{"formula": "Co diffusion along the Σ13 (320)[001] symmetric tilt grain boundary in fcc Cu", "xc": "DFT (PBEsol)", "remark": "the same calculation in r2SCAN missed its lab check", "migration barrier of the pair of substitutional Co and a vacancy on Cu sites (along [001]) [eV]": 0.57, "migration barrier of the Co interstitial or interstitialcy (along [001]) [eV]": 1.00}